Formula, Symmetry, Theory, Volume [Å³ per atom]
Li3NiFe5F18, #150, r2SCAN+U, 11